formula, symmetry, system, method, result
Ti2VB2, P4/mbm, -, r²SCAN, DOS within ~0.2 eV of E_F 0.889 states/eV per atom
BaTi2N3, Immm, on the lattice of CaTi2N3, DFT-LDA, DOS within ~0.2 eV of E_F 0.276 states/eV per atom
Y2RuNiZn, Imm2, "+2% biaxial strain in the (001) plane, other dimensions held", GGA-PBEsol, "DOS within ~0.2 eV of E_F 0.694 states/eV per atom; E_strain 10.56 meV atom⁻¹; average in-plane normal stress (+ tensile, − compressive) 4.290 GPa"
YGa2Ge2, P-3m1, -, PBEsol+SOC, DOS within ~0.2 eV of E_F 0.285 states/eV per atom
BaPtInSn2, Imm2, -, SG4, DOS within ~0.2 eV of E_F 0.394 states/eV per atom
Mo2Zn, P-3m1, on the lattice of Mo2Al, HSE, DOS within ~0.2 eV of E_F 0.239 states/eV per atom; avg. Fermi velocity v_F 6.753 10⁵ m/s
Nb7Au, P4/mmm, at 16 GPa, rev-vdW-DF2, DOS within ~0.2 eV of E_F 0.848 states/eV per atom
TaW, P4/nmm, -, DFT-LDA, DOS within ~0.2 eV of E_F 0.569 states/eV per atom; avg. Fermi velocity v_F 7.587 10⁵ m/s
Ag2In2Se3S, Pm, +1% uniaxial strain along [010], optB86b-vdW, DOS within ~0.2 eV of E_F 0.057 states/eV per atom
TiTaZn4, P4/mmm, -, HSEsol+SOC, DOS within ~0.2 eV of E_F 0.319 states/eV per atom
TiPd3Au2, Cmmm, -, PBEsol+SOC, DOS within ~0.2 eV of E_F 0.493 states/eV per atom
Ag2CuGeS4, I-4, on the lattice of Ag2CuSiS4, DFT-LDA, DOS within ~0.2 eV of E_F 0.631 states/eV per atom
Co2HfSi2, I4/mmm, -, HISS+SOC, DOS within ~0.2 eV of E_F 0.261 states/eV per atom
Ba4Zn, I4/m, -, DFT-LDA, DOS within ~0.2 eV of E_F 1.333 states/eV per atom
NbNi3, Pmmn, -, r2SCAN+rVV10, DOS within ~0.2 eV of E_F 0.622 states/eV per atom
Ag4CuAl5, P-6m2, -, vdW-DF-C09, DOS within ~0.2 eV of E_F 0.234 states/eV per atom
Mg3GeN, Pm-3m, -, TM, DOS within ~0.2 eV of E_F 0.562 states/eV per atom
AgAuS2, C2/m, -1% uniaxial strain along [100], r²SCAN, DOS within ~0.2 eV of E_F 0.102 states/eV per atom
LaYGeSe, R3m, -, WC, DOS within ~0.2 eV of E_F 0.271 states/eV per atom; avg. Fermi velocity v_F 3.608 10⁵ m/s
TaTiSi2, Amm2, -, SG4, "DOS within ~0.2 eV of E_F 0.553 states/eV per atom; avg. Fermi velocity v_F 4.115 10⁵ m/s; polarization-averaged intraband plasma energy 4.502 eV; product of resistivity and electron mean free path, averaged over directions 11.73 10⁻¹⁶ Ω m²"
Cr4Ru, I4/m, -, GGA-PBEsol, DOS within ~0.2 eV of E_F 1.145 states/eV per atom
RuRh2Pd, P4/mmm, -, GGA-PBEsol, DOS within ~0.2 eV of E_F 1.117 states/eV per atom; avg. Fermi velocity v_F 4.476 10⁵ m/s; G_H 149.6 GPa; isotropic Young's modulus in the Voigt–Reuss–Hill (VRH) scheme 380.2 GPa; elastic stiffness coefficient c11 539.9 GPa; elastic stiffness coefficient c12 110.5 GPa
Heusler TiNi2Ga, Fm-3m, -, LDA+SOC, DOS within ~0.2 eV of E_F 0.834 states/eV per atom; avg. Fermi velocity v_F 2.823 10⁵ m/s
RuIrGe2, Pmc2_1, -, DFT-LDA, DOS within ~0.2 eV of E_F 0.415 states/eV per atom
LaAu2AgZn2, P-3m1, on the lattice of SrAu2AgZn2, rSCAN, DOS within ~0.2 eV of E_F 0.585 states/eV per atom
SrAgSi3, I4mm, -, optB88-vdW, DOS within ~0.2 eV of E_F 0.230 states/eV per atom
cubic Laves phase HfCr2, -, -, MS2, DOS within ~0.2 eV of E_F 0.578 states/eV per atom
MoAlSi, P3_212, -, HSE, DOS within ~0.2 eV of E_F 0.426 states/eV per atom
EuCo2Ge2, I4/mmm, -, PBEsol+SOC, DOS within ~0.2 eV of E_F 1.294 states/eV per atom; largest local spin magnetic moment μ_spin 6.400 Bohr magnetons; maximum on-site orbital magnetic moment (absolute value) 0.448 Bohr magnetons
RuCu8, I4/mmm, at 12 GPa, WC, DOS within ~0.2 eV of E_F 0.642 states/eV per atom
CaMg2Hg2, I4/mmm, -, GGA-PBEsol, DOS within ~0.2 eV of E_F 0.513 states/eV per atom; elastic stiffness coefficient c11 41.10 GPa; elastic stiffness coefficient c12 46.74 GPa; elastic stiffness coefficient c13 39.35 GPa; elastic stiffness coefficient c33 83.21 GPa; elastic stiffness coefficient c44 19.23 GPa
PdAl2Se4, I-42m, -, HSE, DOS within ~0.2 eV of E_F 0.357 states/eV per atom